DFT results

HISS gives a Si dangling bond (backed by three Si, a centre of the Pb family) near the interface of SiO₂/Si(001) interface (model 3) (interface 1, 0.9 Å on the Si side, Fermi level at the Si valence-band top, referenced to H₂ molecules) (remark: one site in one model; not checked against measurements) a defect formation energy at charge +1, measured from the H-passivated configuration of the site of 1.16 eV, a defect formation energy at charge 0, measured from the H-passivated configuration of the site of 1.24 eV and a defect formation energy at charge -1, measured from the H-passivated configuration of the site of 2.43 eV.
r²SCAN predicts that a silicon dangling bond with back bonds to two silicon atoms and one oxygen atom near the interface of HfO₂/nitrided SiO₂ on (001) silicon (0.4 Å into the Si from interface 1, the upper (001) face of Si against SiO2, Fermi level at the VBM of Si, against H2 molecules) (remark: one site in one model; not checked against measurements) has a defect formation energy at charge +1, measured from the H-passivated configuration of the site of 1.30 eV, a defect formation energy at charge 0, measured from the H-passivated configuration of the site of 1.31 eV and a defect formation energy at charge -1, measured from the H-passivated configuration of the site of 2.16 eV.